Within DFT (PBEsol), PbSiGe₂(11-20) (P3m1, no. 156) (thickness t = 10.4 Å) is found to have an electron affinity of 4.41 eV. VTa₂C₃(100) (Immm, no. 71) (thickness t = 9.2 Å) was studied in r2SCAN meta-GGA, where its work function equals 4.01 eV. AlAuTe₂ (R3m, no. 160) was studied in DFT (PBEsol), where its density of states within about 0.4 eV of the Fermi level equals 0.221 states/eV per atom. Within r²SCAN+D4, a sheet of Bi3SbS2Te4 (Cm) (1 layer) (remark: doubtful) is found to have an electron affinity of 4.26 eV. MAX-phase GaTa₂C(10-10) (thickness t = 13.4 Å) was studied in DFT (PBEsol), where its surface energy equals 3.11 J/m². Within DFT (PBE), the (001) surface of galena (PbS) (thickness t = 8.9 Å) is found to have an ionization potential of 4.35 eV. In the lab, PbS (Fm-3m) shows an ionisation energy of 5 eV (photoemission threshold). Within PET-OMAD-S (machine-learned potential), the neutral point defect V_N (site 1 of 4) in MoCrN₂ (P3m1, no. 156) (vs. pure elements, 32 atoms/cell) is found to have a defect formation energy of 1.66 eV. Within DFT (PBE), the (100) surface of orthorhombic PtSi (Pnma) (8.4 Å film) is found to have a work function of 4.98 eV. In experiments on PtSi (Pnma), the work function is 4.97 eV. Within DFT-LDA, α-TiCl3 (R-3) is found to have a density of states within about 0.4 eV of the Fermi level of 0.677 states/eV per atom, a spin polarisation near the Fermi level of 72.54 % and a largest spin moment on one atom of 0.818 μB. The neutral point defect V_O (site 6 of 8) in ordered Zr₀.₂₅Ti₀.₇₅O₂ (P1, no. 1) (vs. pure elements, 24 atoms/cell) was studied in SevenNet-l3i5+D3(BJ) (machine-learned potential), where its defect formation energy equals 5.05 eV. Within r2SCAN meta-GGA, Al₃Sc₂YN₆ (Cm, no. 8) is found to have a volume of 11.0 Å³ per atom. The neutral point defect Mn_B in MnB₂ (P6/mmm, no. 191) (periodic cell with 24 atoms) was studied in DFT (PBEsol), where its mean outward shift of the defect site's first shell of neighbours equals 0.090 Å and its largest shift of a host atom equals 0.285 Å.